Calculated properties

With MS2, we obtain for ZrRu2Ge (P4/mmm) a V/N of 15.1 A^3/atom.

With LDA, we obtain for HfTiAu2 (P4mm) (at 5 GPa) a calculated Eg of 0.00 eV.

With r²SCAN, we obtain for BaAs (P-62m) a crystal density of 4.844 g/cm^3, a nearest-neighbor distance averaged over all atoms of 2.928 Å, a cell parameter a of 8.749 Å, a unit cell dimension c of 6.585 Å and an As-site bond distance averaged over the first neighbor shell of 2.529 Å.

Calculations on HgMg3TeSe3 (Amm2) with GGA-PBEsol yield a hole effective mass mh* harmonically averaged over directions of 0.240 m_0, a Voigt–Reuss–Hill shear modulus of 14.03 GPa, a Hill Young's modulus EH of 38.08 GPa, a highest zone-center phonon frequency of the computed cell of 300.2 cm⁻¹, an alloy formation enthalpy from the Amm2 parent compounds HgMg3Te4 and HgMg3Se4 of -3.049 meV atom⁻¹ and a Poisson's ratio (Voigt–Reuss–Hill average) of 0.357.

Calculations on CaLa2InS (P4/mmm) with r²SCAN yield an E_f of -1.11 eV per atom.

With PET-OMAD-S+D3(BJ) (machine-learned potential), we obtain for iodine trichloride (P-1) (remark: without LO-TO splitting) a highest-frequency Γ mode without LO–TO splitting of 341 cm⁻¹.

With HSEsol, we obtain for Pt2Cu5Ni (I4/mmm) (+2% biaxial strain in the (100) plane) a strain-induced change in total energy of 9.196 meV atom⁻¹ and an average of the two in-plane principal stresses (tension taken as positive) of 6.058 GPa.

With GGA-PBEsol, we obtain for Si2CN4 (Aea2) ((001)-plane biaxial strain: -1%) an ε(0) of 6.8.

Calculations on Mg7Se6Te (R3m) with GGA-PBEsol yield an E_f of -1.15 eV per atom.

Calculations on Ti2Ru4NiAl3 (P4mm) with PET-OMat-S (machine-learned potential) yield a Voigt–Reuss–Hill shear modulus of 97.76 GPa, a Hill Young's modulus EH of 250.1 GPa, an elastic constant C11 of 324.8 GPa, an elastic constant C12 of 127.2 GPa, an elastic constant C13 of 112.3 GPa and an elastic constant C33 of 345.1 GPa.

With r²SCAN, we obtain for B3N2As (P3m1) (at 6 GPa) a cell parameter a of 2.822 Å, a unit cell dimension c of 7.049 Å, a crystal density of 4.622 g/cm^3, a nearest-neighbor distance averaged over all atoms of 1.624 Å, a shortest As–neighbor distance in the first coordination shell of 1.880 Å and a largest As–ligand distance in the first coordination shell of 2.049 Å.

With HSE, we obtain for CuAl3Ga2O8 (Imm2) a Debye temperature from elastic constants of 654.6 K.

Calculations on RbNaS (F-43m) with GGA-PBEsol yield a crystal density of 2.487 g/cm^3, a nearest-neighbor distance averaged over all atoms of 3.123 Å, a cell parameter a of 7.213 Å and a mean bond length between the Na site and its 4 nearest neighbours of 3.123 Å.

With vdW-DF-cx, we obtain for La3YO8 (Cm) (remark: doubtful: it includes the strain energy of another functional's geometry) an E_f of -3.08 eV per atom.

With HSE, we obtain for Ba2ZrTiN4 (P4mm) ((001)-plane biaxial strain: -1.2%) a V/N of 16.8 A^3/atom.

With GGA-PBEsol, we obtain for Y2ScInN4 (P4mm) ((001)-plane biaxial strain: +2%) a strain-induced change in total energy of 9.744 meV atom⁻¹ and an average of the two in-plane principal stresses (tension taken as positive) of 5.872 GPa.